Simulation summary

aniline adsorbed on zinc-blende ZnS(110), with one H2S for each top Zn, a third of them split into SH and H, coverage 0.82 per nm², reacted: its N on 1 Zn, H2S came loose from the slab, and in the surface 1 S-Zn bond opened by HSE06-D3//r²SCAN+rVV10 (remark: not checked against measurements; other products may be lower) => reaction energy for chemisorption from the gas, with reaction at the surface (negative = exothermic) -0.89 eV
CO2 on a Si(100)-(2×1) slab whose dimer atoms each carry one F, coverage 0.85 per nm², reacted: 1 of its O on 1 Si, its C on 1 Si, inserted into a surface bond, and in the surface 1 Si-Si bond opened by r²SCAN+rVV10 (remark: not checked against measurements; other products may be lower) => reaction energy for chemisorption from the gas, with reaction at the surface (negative = exothermic) -0.68 eV